r²SCAN+rVV10 predicts that Na2BiInI6 (space group No. 146) has an energy above hull of 44 meV/atom, a cohesive energy of 2.48 eV/atom, a density of 4.65 g/cm³ and a formation energy with spin-orbit coupling of -0.819 eV/atom.

r²SCAN predicts that Ag3In2Sn2 (space group No. 12) has a field gradient Vzz (In) of -8.93 ×10²¹ V/m², a field gradient's asymmetry (In) of 0.33, a quadrupole coupling size (In) of 167 MHz, a highest NQR line (In) of 27.5 MHz, a field gradient Vzz (Sn) of 7.39 ×10²¹ V/m² and a field gradient's asymmetry (Sn) of 0.24.

r²SCAN predicts that SrCaPd4Ge2 (space group No. 187) has a colour CIELAB (L*) of 74, a colour CIELAB (a*) of 5, a colour CIELAB (b*) of 8 and a colour CIELAB (C*) of 9.

r²SCAN predicts that Gd2UO6 (space group No. 71) has a field gradient Vzz (Gd) of 2.67 ×10²¹ V/m², a field gradient's asymmetry (Gd) of 0.41, a quadrupole coupling size (Gd) of 81.8 MHz and a highest NQR line (Gd) of 42.0 MHz.

r²SCAN predicts that Ba3BeON2 (space group No. 123) has a volume of 20.7 Å³/atom.

r²SCAN+rVV10 gives Y3Ag4ScS8 (space group No. 166) a bulk modulus of 76 GPa.

r²SCAN gives TiPdCuZn (space group No. 216) a shear modulus of 39.3 GPa, a Young's modulus of 109 GPa, a Poisson ratio of 0.38, a density of 8.39 g/cm³, a hydrostatic bulk modulus of 156 GPa and a universal anisotropy index of 4.2.

r²SCAN predicts that BaPd6Si4 (space group P-6m2) has an interband ε2 (0.5 eV) of 50, an interband ε2 (0.75 eV) of 57, an interband ε2 (1 eV) of 51, an interband ε2 (1.25 eV) of 30, an interband ε2 (1.5 eV) of 16 and an interband ε2 (2 eV) of 9.9.